DFT results

At the ωB97M-V/SMD//B3LYP-D4 level, the third transition state in the aqueous cleavage of the Si-Si bond of Si(OH)-Si under the dimer of a nine-atom cage cut from Si(100) and capped with H (a cluster model of silicon) by F⁻ (3 further explicit waters, etchant at 1 mol/L, associative path; at this point: H transfer) shows a partial charge on the central Si from IAO population analysis of 1.16 e and a leaving-silicon IAO charge of -0.14 e.